Q: What does PBEsol + a wind-force scattering model give for the Rh solute–vacancy exchange jump into a neighboring Cu site of copper (space group Fm-3m) (migration path of 2.53 Å, initial-to-final site vector (0, 0.5, 0.5) in crystal coordinates) (remark: the same calculation in r2SCAN missed its lab check)?
A: The electron-wind coefficient K, the wind's effective charge times the resistivity (negative if pushed along the electron flow) (current along the jump) is -353 μΩ cm.

Q: What does PBEsol + a wind-force scattering model give for the jump of one solute Ga atom into a neighboring Ag vacancy in Ag (space group Fm-3m) (2.9 Å jump with fractional vector 0, 0.5, 0.5) (remark: the same calculation in r2SCAN missed its lab check)?
A: The electron-wind coefficient K, the wind's effective charge times the resistivity (negative if pushed along the electron flow) (current along the jump) is -300 μΩ cm.